DFT results

We ran r2SCAN meta-GGA on Cd2(AsO4)F in C2/c and found that its E_f is -1.67 eV per atom.